Simulation summary

ωB97M-V//ωB97X-D3(BJ) predicts that gaseous InMeBr2 (name: dibromo(methyl)indium) has a Br 4p weight in the hole orbital created by vertical ionization of 80 %, a C 2p weight in the hole orbital created by vertical ionization of 16 % and an rms radius of the orbital vacated by ionization without geometry relaxation of 2.2 Å.
a collision-limit estimate on ωB97M(2)//PBE0-D3(BJ) with Lindemann falloff gives the gas-phase reaction cod → cyclo[CH2CH2CHCHCH2CHCHCH] + H (cod: 1,5-cyclooctadiene) (remark: not checked against measurements) an upper-limit log10 k (k in s⁻¹) at 300 °C with 100 Pa of N2 as bath gas of -15.5.
r2SCAN+rVV10//rev-vdW-DF2 predicts that Si-terminated hexagonal MoSi2(10-11) with adsorbed SiIN(CH3)2 (remark: the same calculation in rev-vdW-DF2 missed its lab check) has a formation energy relative to CH4(g), NH3(g), SiH4(g), HI(g) and H2(g) of -0.79 eV.
r2SCAN meta-GGA gives a silicon dopant on a nitrogen site in ordered Sc0.125Al0.875N (Cm) (ordered-alloy cell, site 2a, Al coordination number 4, mean interatomic distance to these Al atoms 1.94 Å) a Q_Bader(Si), q = +5 of 1.72 e, a Q_Bader(Si), q = +1 of -1.67 e, a Q_Bader(Si), q = 0 of -2.23 e and a Q_Bader(Si), q = -1 of -2.77 e.